O diffusion along the coherent interface of Ir(111) with Ru(0001), CSL-type match of 1:1 surface cells, in-plane rotation 0°, Ru strain 0.5% and 0.5%
functional: DFT (r2SCAN)
remark: this method missed its lab check; an idealized interface
energy of the substitutional O above the most stable state of O there: 0.00 eV
energy of the interstitial O above the most stable state of O there: 0.23 eV